Calculated properties

| crystal | functional | metal–substrate distance [Å] |
|---|---|---|
| Cr(110) on LiCl(001) (rock salt structure) | r2SCAN+rVV10 | 2.40 |
| tetragonal zirconia-structured ZrO2(101)–Os(0001) interface | r2SCAN+rVV10 | 2.07 |
| CaF2(110)–Ru(0001) interface | r2SCAN+rVV10 | 2.32 |
| Hf-ended SrHfO3(101)–K(110) interface | r2SCAN+rVV10 | 1.90 |
| Si-ended La2SiO5(010)–Pt(111) interface | r2SCAN+rVV10 | 2.04 |
| BeO(10−10)–Cr(110) interface | r2SCAN+rVV10 | 2.03 |
| CaO(110)–Sn(100) interface | r2SCAN+rVV10 | 2.50 |
| tetragonal zirconia-structured ZrO2(101)–Cr(110) interface | r2SCAN+rVV10 | 1.35 |